elementary step CH₃OH* → CH₂OH* + H* on O-covered Rh(111) with 11.9 preadsorbed O atoms per nm², 1.01 nm² surface supercell / optB88-vdW//rev-vdW-DF2 (remark: the same calculation in rev-vdW-DF2 missed its lab check on clean surfaces' barriers; the barrier may be too high, as the path starts above the reactants' lowest state) / activation barrier from the adsorbed reactant: 1.18 eV / energy of the transition state less that on the clean surface, both relative to the gas: 0.19 eV